Task: estimate the r2SCAN ΔSCF on r2SCAN+rVV10 geometries result for a Sn atom (in C2H8NOSn; bonded to O and N, and to 3 O of the surface) of the adsorbed product of the step (O)2Sn(NMe2)2* + H2O → (O)2Sn(NMe2)(OH)* + HNMe2 (earlier: Sn(NMe2)4 binds at O-H and loses NMe2 as HNMe2, then the grafted group loses NMe2 as HNMe2 to another O-H) on SnO₂(110) (rutile), hydroxylated, with 4.7 terminal OH/nm² and 4.7 bridging OH/nm² (surface coverage 0.78 nm⁻²) (remark: its lab check passed, but had no case like this; one NMe2 had taken a further hydrogen beforehand, which the equation doesn't show; the product may have lower forms).
Answer: tin 3d5/2 core-electron binding energy shift (ΔCEBE) from the same level in the substrate 0.42 eV, Sn 3d5/2 initial-state shift vs. the substrate line 0.21 eV and final-state (screening) contribution to the Sn 3d5/2 binding energy shift from the substrate line 0.21 eV